Computed values

Q: What does r²SCAN+rVV10 give for one CO2 molecule in borosilicate glass with a 4:15 molar ratio of boron to silicon (model composition Si30B8O72) (at one cell's lowest site, centred 2.67 Å from the nearest atom of the undisturbed glass, closest contact O to B 2.75 Å, at rest) (remark: the glass is a bond-switching model; a lower site may be missing)?
A: The net Bader charge on the molecule is -0.01 e, the maximum bond length in the molecule is 1.169 Å, the maximum displacement d_max of any glass atom is 0.24 Å and the strain energy stored in the glass is 0.04 eV.